Simulation summary

Task: estimate the harmonic transition-state theory on rev-vdW-DF2 result for AlBr3* → AlBr2* + Br* on Mo(110) (remark: this method missed its lab check on barriers; the barrier may be too low, as DFT didn't follow the whole path; no saddle, as the path falls straight to the products; a reactant or product has no intact minimum).
Answer: 300 °C reverse rate constant per site at unit coverages, log10(k/s⁻¹) 8.3

Q: What does harmonic transition-state theory on optB88-vdW//rev-vdW-DF2 give for the reaction SiIN(CH3)2* → N(CH3)2* + SiI* on Si-terminated tetragonal MoSi2(112) (remark: the same calculation in rev-vdW-DF2 missed its lab check on barriers; the surface itself rearranges)?
A: The 300 °C reverse rate constant per site at unit coverages, log10(k/s⁻¹) is 10.2.

Q: What does harmonic transition-state theory on RPBE//rev-vdW-DF2 give for SiH4* → SiH3* + H* on Ru(10-15) (remark: it probably has a faster way to split; no saddle, as the path falls straight to the products; a reactant or product has no intact minimum)?
A: The 300 °C reverse rate constant per site at unit coverages, log10(k/s⁻¹) is 10.2.

Q: What does harmonic transition-state theory on RPBE//rev-vdW-DF2 give for the reaction C2H6* → C2H5* + H* on Al/Ir-terminated IrAl(110)?
A: The 300 °C reverse rate constant per site at unit coverages, log10(k/s⁻¹) is 6.8 and the log10 of the reactive sticking coefficient at 300 °C is -10.8.